Simulation summary

Ba$_2$Sr$_2$P$_2$O(1 0 0) surface (I4/mmm, tetragonal), film thickness 4.8 Å / r2SCAN / electron affinity (EA) 1.35 eV
FeIrB(1 0 0) surface (Fdd2, orthorhombic), film thickness 8.4 Å / HSE06 / net spin moment 1.02 μ_B/atom